Rh_4 cluster on a 1T-SnS₂ monolayer, most stable horizontal arrangement
functional: r²SCAN+rVV10
remark: the flat form isn't level
shortest Rh-Rh distance within the cluster: 2.56 Å
shortest distance to a surface S atom: 2.15 Å
net Bader charge on the cluster: 0.59 e
net Hirshfeld spin moment on the cluster: 0.0 μB
adhesion energy against the free cluster frozen in this shape (positive if bound): 9.09 eV

amorphous Ga₂O₃ (a-Ga₂O₃), O atom (neighbours Ga at 1.86 Å (which has 4 O), Ga at 1.89 Å (5 O), Ga at 1.98 Å (4 O); 2.69 Å from the defect) at interstitial H (charge -1; as H on metal; nearest metals Ga at 1.6 Å, Ga at 2.3 Å, Ga at 2.6 Å, Ga at 2.7 Å and Ga at 3.1 Å)
functional: HSE06 ΔSCF on r²SCAN geometries
remark: not checked against measurements; a learned potential made the glass; usually not the lowest form at this charge; includes a lasting rearrangement of the glass; without the cell's charged background, about 0.2 eV higher per unit of positive charge
core-level O 1s binding-energy shift (relative to its element's mean in the defect-free film): 0.25 eV

the reaction SiHCl2* → SiCl2* + H* on Ni-terminated δ-Ni2Si(100) (axes b < a < c)
functional: RPBE//rev-vdW-DF2
activation barrier from the adsorbed reactant: 0.25 eV

adsorbate-free bixbyite In₂O₃(111), etch step CF4(g) → CF3 (on 1 O) + F (on 2 In) (CF4 breaking its C-F bond), computational cell spanning 1.78 nm² in the surface plane
functional: r²SCAN+rVV10
zero-point correction to the activation barrier (from the adsorbed state): -0.04 eV
zero-point correction to the transition-state energy (relative to the separated reactants): -0.03 eV
zero-point correction to the adsorption energy before reaction: 0.01 eV
zero-point correction to the reaction energy (from the separated reactants to the product): 0.01 eV

amorphous Si₃N₄ film surface with NH₂ and NH site densities of 4.3 and 4.3 nm⁻², respectively, reaction N-H* + AlHMe2 → N-AlMe2* + H2 (AlHMe2 = hydridodimethylaluminium), A = 1.16 nm², P = 10 Pa
functional: transition-state theory on optB88-vdW//r²SCAN+rVV10
remark: r2SCAN+rVV10 missed its lab check on sticking probabilities; a higher saddle may lie on the way; its edge-sharing tetrahedra may be unusually reactive; one patch of a glass that a learned potential made; the slab has a lower form
log10 of the net rate per site in s⁻¹, ignoring competing reactions (150 °C): 4.5
log10 of the net rate per site in s⁻¹, ignoring competing reactions (250 °C): 4.5
log10 of the net rate per site in s⁻¹, ignoring competing reactions (350 °C): 4.4
log10 of the net rate per site in s⁻¹, ignoring competing reactions (450 °C): 4.4

the reaction Ti(CH3CH(CH3)O)4(g) + 3 Al(CH3)3(g) → Al3Ti(s) + 4 CH3C(CH3)O(g) + 3 CH3CCH(g) + 19/2 H2(g)
functional: ωB97M-V with measured sublimation enthalpies and rev-vdW-DF2's formation energy of the solid
remark: this method missed its lab check
reaction enthalpy at 298 K: 12.74 eV

OH/H-terminated Si(100)-(2×1) (one of each per dimer, all OH on the same side of the dimer row), band of the symmetric C-H stretch of CH2 bonded to C and N (the higher in wavenumber of 2 such; one mode per cell) at the reacting site after the step O-H* + Hf(NEtMe)4 → O-Hf(NEtMe)3* + HNEtMe, cell covering 1.2 square nanometres
functional: rev-vdW-DF2
remark: the product may have lower forms
mean length of the stretching bonds: 1.110 Å

periodic stack of TiO₂ and HfO₂ (001) layers sharing one rutile lattice, 1 and 1 cation planes in turn, stress-free, space group Cmm2, the ideal rutile cell's axes a ≤ b
functional: DFT (LDA)
remark: not checked against measurements; the cell is polar, so this may be a frozen ferroelectric's response; undoped rutile TiO2 comes out much too soft
ionic polarization from formal charges: 19.3 μC/cm²

HBr-adsorbed rutile TiO₂(110) (surface density 5.2 HBr nm⁻², no preadsorbed species), simulation cell with a 1.15 nm² cross-section parallel to the surface
functional: r²SCAN+rVV10
remark: sensitive to the slab's thickness
mean Bader charge before the modification (surface O bonded to 1 H of the added atoms): -1.04 e
mean Bader charge after the modification (surface O bonded to 1 H of the added atoms): -1.22 e
mean length of the intact back bonds to Ti before the modification (surface O bonded to 1 H of the added atoms): 1.817 Å
mean length of the intact back bonds to Ti after the modification (surface O bonded to 1 H of the added atoms): 1.999 Å

CuI adsorbed on Al-terminated θ-CuAl2(001) precovered with 10.9 Al per nm², 1.46 nm² of surface per periodic cell
functional: RPBE//rev-vdW-DF2
remark: the same calculation in rev-vdW-DF2 missed its lab check on clean surfaces; an adsorbed state may be short-lived; it may split as it lands
adsorption energy (negative if bound): -2.98 eV
change in adsorption energy from the clean surface (positive if weaker): -0.43 eV

Ni(dmap)2 adsorbed on Ni/Si-terminated NiSi(111), dmap: 1-dimethylamino-2-propoxide
functional: optB88-vdW//rev-vdW-DF2
remark: the same calculation in rev-vdW-DF2 missed its lab check on binding energies; some starts fell apart, so it may be short-lived
harmonic free energy of adsorption at 10 Pa (200 °C): -1.34 eV
harmonic free energy of adsorption at 10 Pa (300 °C): -1.05 eV
harmonic free energy of adsorption at 10 Pa (400 °C): -0.76 eV

an isolated pair of neutral Br and Os atoms, lowest electronic state found, spin-unrestricted
functional: scalar-relativistic r²SCAN
net number of unpaired spins (0.8 Å apart): 1
net number of unpaired spins (0.9 Å apart): 1
net number of unpaired spins (1 Å apart): 3
net number of unpaired spins (1.1 Å apart): 1
net number of unpaired spins (1.2 Å apart): 1
net number of unpaired spins (1.3 Å apart): 1

polar orthorhombic (Pca21) Hf0.5Zr0.5O2 with Fe on 18.8% of the cation sites and compensating vacancies on 4.69% of the O sites, stress-free, one quasi-random Hf13Zr13Fe6O61 cell, uniform polarization reversal with the polar and spacer layers swapping roles
functional: r²SCAN+rVV10
remark: this method missed its lab check; includes an atom's hop to another site; an electronic state is unsure; real films switch at far lower fields
intrinsic coercive field from the path's steepest slope (forward): 17.1 MV/cm
intrinsic coercive field from the path's steepest slope (backward): 5.9 MV/cm

amorphous InGaZnO4 (cooled at 270 K/ps), O atom (bonded to 1 In, 1 Ga and 1 Zn; 3.32 Å from the defect) at an O vacancy holding one H (charge +1; as H on metal; the missing O was bonded to 2 In, 1 Ga and 1 Zn; nearest metals Ga at 1.8 Å, Zn at 2.2 Å, In at 2.6 Å, In at 2.8 Å and Ga at 3.3 Å)
functional: HSE06 on r²SCAN geometries
remark: such values missed their lab check; a learned potential made the glass
quadrupole coupling C_Q of ¹⁷O: 4.83 MHz

gas-phase reaction In(NMe2)2(OiPr) → In(NMe2)2 + OiPr
functional: PBE0-D3(BJ)
remark: not checked against measurements
bond dissociation enthalpy at 298 K: 280.3 kJ/mol
reaction entropy at 298 K and 1 bar: 181 J/(mol K)

gas-phase reaction SbH2(NCO) → SbH + HNCO
functional: PBE0-D3(BJ)
remark: not checked against measurements; the products need a change of spin
activation enthalpy at 298 K (one step): 191.1 kJ/mol
activation entropy at 298 K and 1 bar (one step): 1 J/(mol K)

a Si dangling bond (backed by three O) near the interface of SiO2 on Si(001) (model 2), 2.6 Å into the amorphous SiO2 from interface 1, total charge 0, reaction: Si• + NH3 → Si-NH2 + H
functional: HISS
remark: one path at one site in one model; the released atom ends up bonded, not free; an end point may not be fully relaxed; a higher saddle may be missing; more than one step, with one saddle converged; not checked against measurements
forward barrier: 0.47 eV

gaseous NbCp(CO)3
functional: ωB97M-V//ωB97X-D3(BJ)
ground-state spin multiplicity: 1

Hf on Zn's site with added H near the interface of amorphous HfO2 on amorphous InGaZn4O7, 2.1 Å into the amorphous InGaZn4O7 from interface 1
functional: HISS
remark: one site in one model; not checked against measurements
binding energy (positive if bound) relative to a free H atom (Fermi level at the VBM of amorphous InGaZn4O7): 6.06 eV
binding energy (positive if bound) relative to a free H atom (Fermi level at mid-gap of amorphous InGaZn4O7): 4.36 eV
binding energy (positive if bound) relative to a free H atom (Fermi level at the CBM of amorphous InGaZn4O7): 2.66 eV

solid C4H11ClGe (SMILES [CH3][Ge]([CH3])([CH3])[CH2]Cl), molecular crystal, space group Pna21, 4 formula units per primitive cell, hypothetical packing copied from the Si analogue
functional: r²SCAN+rVV10//rev-vdW-DF2
remark: the same calculation in rev-vdW-DF2 missed its lab check on differences between like compounds; melting and decomposition are ignored
log10 of the vapor pressure in Pa (-100 °C): -2.2
log10 of the vapor pressure in Pa (-50 °C): 1.6
log10 of the vapor pressure in Pa (0 °C): 4.0
log10 of the vapor pressure in Pa (25 °C): 4.9
sublimation temperature at a vapor pressure of 1 Torr: 232 K

aqueous [Cu(C₂H₇NO)(OH)(H₂O)₂]⁺ ion, square pyramidal, doublet, ligand bound by 1 alcohol OH and 1 amine N, protonated at coordinated alcohol O; ligand, in any protonation state: ethanolamine
functional: B3LYP-D4/C-PCM with no outer waters
highest harmonic wavenumber: 3836 cm-1

Al(Me-amd)(CH3) adsorbed on Al-terminated RuAl(100), Me-amd: N,N'-dimethylacetamidinate
functional: optB88-vdW//rev-vdW-DF2
remark: the same calculation in rev-vdW-DF2 missed its lab check
formation energy (against Al(s), CH4(g), NH3(g) and H2(g)): 2.33 eV

otherwise hydrogen-covered silicon (001)-(2×1) surface, reaction Br* + H* → HBr(g) (recombinative desorption) at neighbouring atoms of two dimers in one row (Ge-Br and Ge-H), cell cross-section 2.36 nm² parallel to the surface
functional: rev-vdW-DF2//r²SCAN+rVV10
remark: r2SCAN+rVV10 missed its lab check on barriers; no saddle was found
activation barrier: 2.42 eV

gas-phase oxidative addition Rh(C2H4)(acac) + SiH2Cl2 → Rh(SiH2Cl)(C2H4)(acac)Cl, acac: acetylacetonate
functional: ωB97X-D3(BJ)
activation entropy at 298 K and 1 bar (from separated reactants, singlet path): -192.8 J/(mol K)
zero-point contribution to the activation enthalpy (from separated reactants, singlet path): 5.4 kJ/mol

gas-phase dissociative electron attachment e⁻ + SnCl3(OEt) → SnCl3⁻ + OEt
functional: PBE0-D3(BJ)//ωB97X-D3(BJ)
remark: not checked against measurements; a structure keeps a stray imaginary mode
thermochemical threshold energy at 0 K: -1.15 eV

reaction Si2H6* → 2 SiH3* on Si-terminated C49-TiSi2(021) (axes a < c < b)
functional: optB88-vdW//rev-vdW-DF2
remark: not checked against measurements
reaction energy (each species adsorbed separately): -1.55 eV

gas-phase reaction Al(CH3CH(CH3)O)I2 → AlHI2 + CH3C(CH3)O
functional: ωB97M(2)//PBE0-D3(BJ)
remark: not checked against measurements
reaction enthalpy at 298 K: 180.6 kJ/mol

gaseous CF3CH=CHCF3⁺, doublet, cation of: (E)-1,1,1,4,4,4-hexafluoro-2-butene
functional: ωB97X-D3(BJ)
Hirshfeld spin population on each C atom that bears no H: 0.03
Hirshfeld spin population on each CH group: 0.42

gaseous AsHMe, name: hydrido(methyl)arsenic
functional: binary-encounter-Bethe (BEB) theory on Hartree-Fock orbitals with an ωB97M-V threshold
remark: not checked against measurements
electron-impact ionization rate coefficient (Maxwellian electrons, kT = 2 eV): 3.9e-16 m³/s
electron-impact ionization rate coefficient (Maxwellian electrons, kT = 3 eV): 2.6e-15 m³/s
electron-impact ionization rate coefficient (Maxwellian electrons, kT = 5 eV): 1.4e-14 m³/s
electron-impact ionization rate coefficient (Maxwellian electrons, kT = 10 eV): 6.3e-14 m³/s

SiMe3(OMe) adsorbed on bare W(110), molecular adsorption, coverage 0.88 nm⁻²
functional: r²SCAN+rVV10
net Bader charge on the adsorbate: -0.08 e
work function change on adsorption: -1.36 eV

a-SiO₂ with a surface OH coverage of 4.1 per nm², WCl5 adsorbed, cell footprint 1.45 nm²
functional: HSE06-D3(BJ)//r²SCAN+rVV10
remark: not checked against measurements; one patch of a glass that a learned potential made; the slab has a lower form
molecular adsorption energy (negative if bound): -1.20 eV

gas-phase dissociative ionization e⁻ + SbH2(SMe) → SbH2 + SMe⁺ + 2 e⁻
functional: CCSD(T)//ωB97X-D3(BJ)
remark: not checked against measurements
thermochemical threshold energy at 0 K: 11.55 eV